Simulation summary

r2SCAN meta-GGA predicts that Al₃P₂Sb in P3m1 has a volume per atom of 23 Å³ per atom.
optB88-vdW gives TiNbPd₂ in P4/mmm a volume per atom of 16 Å³ per atom.
PET-OMat-S (machine-learned potential) gives PbHg₃TeSe₃ in Cm a volume per atom of 34 Å³ per atom.
PET-OMAD-S (machine-learned potential) predicts that Ti₂NbCN₂ in Imm2 has a volume per atom of 10 Å³ per atom.